Computed values

Formula & Case & Theory & Remark & Result \\
\hline
gas-phase oxidative addition Ru(Me-amd)2(CO) + CH4 → RuH(Me-amd)2(CH3)(CO) & Me-amd: N,N'-dimethylacetamidinate & transition-state theory with Eckart tunneling on PW6B95-D3(BJ)//ωB97X-D3(BJ) & the same calculation in ωB97M-V missed its lab check on rates; one step's saddle wasn't found in DFT; may be far slower at low pressure & common logarithm of the high-pressure limiting rate coefficient in cm³ molecule⁻¹ s⁻¹ at 100 °C -31.7; common logarithm of the high-pressure limiting rate coefficient in cm³ molecule⁻¹ s⁻¹ at 200 °C -27.8; common logarithm of the high-pressure limiting rate coefficient in cm³ molecule⁻¹ s⁻¹ at 300 °C -25.2; common logarithm of the high-pressure limiting rate coefficient in cm³ molecule⁻¹ s⁻¹ at 400 °C -23.3 \\
bare germanium (001) wafer surface, 2×1 reconstructed & reaction SiCl4(g) → SiCl3* + Cl* (dissociative adsorption; the two halves go to neighbouring atoms of two dimers in one row) at whichever two nearby dimer atoms give the lowest path (bare Ge and bare Ge), surface supercell of 2.56 nm² & r2SCAN+rVV10 & - & ZPE correction to the activation barrier, relative to the adsorbed state -0.02 eV; zero-point vibrational contribution to the energy of the activated complex, relative to the separated reactants -0.01 eV; change in the pre-reaction adsorption energy on including ZPE 0.01 eV; ZPE(product) − ZPE(separated reactants) 0.01 eV \\
amorphous indium gallium oxide with an atomic In:Ga ratio of 3:1 & O atom (bonded to 4 In; 2.90 Å from the defect) at an O vacancy holding two H (charge +2; as one H on metal and a hydroxyl; the missing O was bonded to 4 In; nearest metals In at 2.2 Å, In at 2.2 Å, In at 2.2 Å, In at 2.7 Å and In at 3.8 Å) & LAK on r2SCAN geometries & such values missed their lab check; a learned potential made the glass & ¹⁷O quadrupolar coupling constant C_Q -1.91 MHz \\
shorted metal-ferroelectric-metal structure of Pca2_1 ZrO$_{2}$(001) with W(110) as top and bottom electrodes & 8 cation planes thick, bcc W strained to fit the film, abrupt single-domain model, polarization counted from cubic fluorite, with 1/2 O removed and 1/2 F added for each outermost cation at its top interface, polarized toward the top interface, at the interface that the polarization points toward & r2SCAN+rVV10 & not checked against measurements & distance between the film's outermost cation plane and the first electrode plane 2.57 angstrom; buckling Δz of the first electrode plane 0.33 angstrom; area-normalized Bader charge of the adjacent half-electrode -0.95 e/nm²; avg. Bader charge, outermost film F -0.81 e; avg. Bader charge, outermost film O -1.28 e; maximum F–cation rumpling at the film's termination (positive for F outward) 0.45 angstrom \\